CdAg₆(10-10) surface (R-3, rhombohedral) was studied in r2SCAN, where its γ_surf equals 0.9 J/m².
Within r2SCAN, LaInO (P4/nmm) (temperature: 300) (remark: without scattering by electrons; metallic, and in good metals electrons carry most of the heat; the lattice part leaves out scattering by electrons, so may be too high) is found to have a maximum directional lattice thermal conductivity at 300 K from the Boltzmann transport equation with r2SCAN of 2.94 W/mK, a mean κ_lat at 300 K with no phonon–isotope scattering (r2SCAN phonon BTE) of 2.30 W/mK, a r2SCAN phonon thermal conductivity in the a direction at 300 K from Boltzmann transport theory of 2.94 W/mK, a r2SCAN lattice thermal conductivity κ_L in the b direction at 300 K from the phonon Boltzmann equation of 2.94 W/mK and a κ_L along c at 300 K (r2SCAN-BTE) of 0.99 W/mK.
Nb₂RbPS₁₀ (Pc, monoclinic) was studied in HSEsol, where its calculated lowest direct bandgap equals 2.50 eV, its calculated band-gap energy (incl. SOC) equals 2.50 eV, its ρ equals 3.04 g cm⁻³ and its energy above the lowest-energy combination of other phases equals -22 meV per atom.
Within r2SCAN+rVV10, NdO₂H₂F (P2₁/m, monoclinic) is found to have a G of 31 GPa and an elastic modulus (E) of 82 GPa.
Ga₂FeZr₆ (P-62m, hexagonal) was studied in PBEsol, at 300 K with vibrations, where its mean atomic volume at T = 300 K from the PBEsol functional with lattice vibrations equals 19.28 Å3/atom.
Within r2SCAN, Cd₂Au₄Ca (I4/mmm, tetragonal) is found to have an atomic volume of 20 Å3/atom.
Within r2SCAN, Cu3Au-type Ni₃Mn is found to have a ρ of 8.59 g cm⁻³, an energy above the lowest-energy combination of other phases of -33 meV per atom, an E_coh per atom of 4.50 eV atom⁻¹ and a density of states at the Fermi level of 0.44 per eV per atom.
Within r2SCAN, Zn₂BaO₃(011) surface (Immm, orthorhombic) is found to have a γ_surf of 0.8 J/m².
Ti₄HfN₄ (I4/m, tetragonal) was studied in r2SCAN, where its ρ equals 7.18 g cm⁻³, its energy above the lowest-energy combination of other phases equals 47 meV per atom, its E_coh per atom equals 6.68 eV atom⁻¹ and its density of states at the Fermi level equals 0.48 per eV per atom.
Ni₄RbAs₃ (P4/mmm, tetragonal) was studied in r2SCAN+rVV10, where its second-highest principal plasma energy divided by the highest equals 1, its flat-surface solar absorptance equals 45 %, its luminous transmittance in daylight (10 nm film) equals 39 %, its negative of the ratio of the real to the imaginary part of the permittivity at 633 nm equals 0.50, its reflectance at 633 nm equals 61 % and its reflectance difference between polarizations at 633 nm equals 13 points.
In₂Se₃ (diindium triselenide) (P-3m1, trigonal) was studied in r2SCAN, where its EPC constant λ at an n-type doping level of 0.1 electrons/atom (r2SCAN) equals 0.30, its logarithmic moment ω_log of the r2SCAN Eliashberg spectral function at a doping level of 0.1 e⁻/atom equals 11.9 meV, its r2SCAN superconducting transition temperature from anisotropic theory with 0.1 added electrons per atom equals 0.0 K and its r2SCAN superconducting transition temperature at a doping of 0.1 electrons per atom equals 0.0 K.
BiSn₂Na₂ (Cmmm, orthorhombic) was studied in r2SCAN+rVV10, where its calculated energy gap equals 0.0 eV.